Calculated properties

- trigonal Te (P3121), +1.6% biaxial strain in the (0001) plane: r²SCAN+D3(BJ)-ATM lowest optical phonon at the zone centre (negative if imaginary) 85.12 cm⁻¹
- TaNb2AsO10 (Pm), at 12 GPa: DFT (PBEsol) theoretical band gap 0.36 eV
- NaLiVNbS6 (R3): DFT (r2SCAN) theoretical smallest direct gap 0.977 eV
- TiAl (P-6m2), -3% biaxial strain in the (0001) plane: MACE-MPA-0 (machine-learned potential) lowest optical phonon at the zone centre (negative if imaginary) 159.3 cm⁻¹
- Cs2AgBiBr6 (Fm-3m), -0.75% uniaxial strain along [111]: DFT (PBEsol) static dielectric constant 15.0
- CdMgSn2O6 (R3), +1.2% biaxial strain in the (11-20) plane: MACE-MPA-0 (machine-learned potential) energy relative to the unstrained cell 2.398 meV/atom, mean in-plane stress, positive in tension 2.514 GPa
- CoPbH3 (Cmcm), at 4 GPa: DFT-LDA density of states within about 0.2 eV of the Fermi level 0.346 states/eV per atom
- LaPb2TaO6 (R3), R3 order with 59% unlike pairs: HSE06@PBE theoretical band gap 3.42 eV